When the (100) surface of Mg2TeO5 (space group Cmcm) is calculated with DFT (r2SCAN), the surface energy is 0.93 J/m².
We ran DFT (r2SCAN) on the Ta2Zn3O8(22-1) surface (space group C2/c) and found that its surface energy is 0.93 J/m².
When the Ir2CaP2(20-21) surface (space group P3_221) is calculated with DFT (r2SCAN), the surface energy is 1.28 J/m².
When the Sc2VO8P(100) surface (space group I-4m2) is calculated with DFT (r2SCAN), the surface energy is 0.65 J/m².
When the Ir3Tl5O14(20-25) surface (space group R-3m) is calculated with DFT (r2SCAN), the surface energy is 1.11 J/m².
When the Ti4Sr3Cs2O11F2(001) surface (space group I4/mmm) is calculated with r²SCAN+rVV10, the surface energy is 0.18 J/m².
We ran DFT (r2SCAN) on the K4BaC2N4S(112) surface (space group I4/mmm) and found that its surface energy is 0.19 J/m².
When the Pb26RbSe26F(310) surface (space group I4mm) is calculated with DFT (r2SCAN), the surface energy is 0.27 J/m².
When the (010) surface of GeSCl2 (space group Pna21) is calculated with DFT (r2SCAN), the surface energy is 0.01 J/m².
When the (011) surface of Ag2CdGeS4 (space group Pna21) is calculated with r²SCAN+rVV10, the surface energy is 0.53 J/m².
When the W3ScN6(10-12) surface (space group P6_3/mcm) is calculated with DFT (r2SCAN), the surface energy is 1.22 J/m².
When the Be4Ni5Si2(123) surface (space group Immm) (spin-restricted) is calculated with DFT (LDA), the surface energy is 2.22 J/m².
When the CuN2O6(100) surface (space group P4_12_12) is calculated with r²SCAN+U+rVV10, the surface energy is 0.43 J/m².
We ran r²SCAN+rVV10 on the (0001) surface of Sc5N4 (space group R-3m) and found that its surface energy is 1.87 J/m².
When the CdCa3S4(110) surface (space group Pm-3m) is calculated with DFT (r2SCAN), the surface energy is 0.70 J/m².
When the Bi2SeS2(100) surface (space group Pnma) is calculated with r²SCAN+rVV10, the surface energy is 0.29 J/m².
We ran DFT (r2SCAN) on the Cr3BO6(120) surface (space group Pnma) and found that its surface energy is 1.86 J/m².
When the BiNaKRbTe3(111) surface (space group P2_13) is calculated with r²SCAN+rVV10, the surface energy is 0.34 J/m².
When the Al7In5S18(2-10) surface (space group P1) is calculated with DFT (r2SCAN), the surface energy is 0.51 J/m².
When the CdPtMn(110) surface (space group Imm2) is calculated with DFT (r2SCAN), the surface energy is 1.15 J/m².
When the ZrHf2YN4(0001) surface (space group R-3m) is calculated with DFT (PBEsol), the surface energy is 2.44 J/m².
When the (100) surface of CaLaAlHfO6 (space group Pc) is calculated with DFT (r2SCAN), the surface energy is 1.50 J/m².
When the Tl2Te(0001) surface (space group P-3m1) is calculated with r²SCAN+rVV10, the surface energy is 0.25 J/m².
We ran DFT (r2SCAN) on the MnCo2Ge(111) surface (space group Fm-3m) and found that its surface energy is 2.38 J/m².